Simulation summary

atomic H coadsorbed with a pre-existing CO adlayer (11.2 nm⁻²) on Al-terminated RuAl(100), 1.07 nm² cell
functional: RPBE//rev-vdW-DF2
remark: the same calculation in rev-vdW-DF2 missed its lab check on clean surfaces; an adsorbed state may be short-lived
E_f [reference species: H₂(g)]: 0.00 eV
shift in adsorption energy vs. the clean surface (positive if weaker): 0.16 eV

polar-face SiO₂/4H-SiC structure with one O atom near the interface replaced by N, 0.9 Å into the amorphous SiO2 from interface 1, the Si face, (0001), of 4H-SiC against SiO2, at a site bonded to 2 Si, Fermi level at the VBM of 4H-SiC, against N2 molecules and O2 molecules
functional: HISS
remark: one site in one model; its rebonding leaves an atom further out short of a bond; not checked against measurements
formation energy, charge state +1: 5.30 eV

COOH on Cp-precovered Ir(211) (1.6 Cp/nm²), 1.82 nm² cell
functional: rev-vdW-DF2
remark: this method missed its lab check on clean surfaces
reaction energy to form it from the gases H₂O, CH₄ and H₂: 0.55 eV

interstitial H near the interfaces of ZrO₂ on an interfacial SiO₂ layer on Si(001), 2.7 Å into the amorphous SiO2 from interface 3, the second interface of SiO2 with ZrO2, bonded to 1 O at charge +1, bonded to 1 Si at charge -1, Fermi level at the VBM of Si, against H2 molecules
functional: HISS
remark: one site in one model; not checked against measurements
formation energy, charge state +1: -0.33 eV

CH₃CNC(CH₂)CH₂ on the (101) face of Al/Cu-terminated θ-CuAl₂
functional: r²SCAN+rVV10//rev-vdW-DF2
remark: the same calculation in rev-vdW-DF2 missed its lab check
reaction energy to form it from the gases CH₄, NH₃ and H₂: 5.80 eV

carbon adatom on iodine-precovered molybdenum (110) (6.2 × 10¹⁴ I atoms/cm²), 1.12 nm² cell
functional: r²SCAN+rVV10//rev-vdW-DF2
remark: the same calculation in rev-vdW-DF2 missed its lab check on clean surfaces
formation energy with CH₄(g) and H₂(g) as reference states: 1.19 eV
shift in adsorption energy vs. the clean surface (positive if weaker): 0.25 eV

PtOCp adsorbed on Pt(111)
functional: r²SCAN+rVV10//rev-vdW-DF2
remark: the same calculation in rev-vdW-DF2 missed its lab check; an adsorbate's ring lies on the surface, and has nearly left its metal
reaction energy to form it from solid platinum and gaseous CH₄, H₂O and H₂: 6.80 eV

SiH₃ on Si-terminated TaSi₂(10-12) with 11.8 preadsorbed Si atoms per nm², 1.53 nm² cell
functional: optB88-vdW//rev-vdW-DF2
remark: the same calculation in rev-vdW-DF2 missed its lab check on clean surfaces
formation energy with SiH₄(g) and H₂(g) as reference states: -0.85 eV
shift in adsorption energy vs. the clean surface (positive if weaker): -0.02 eV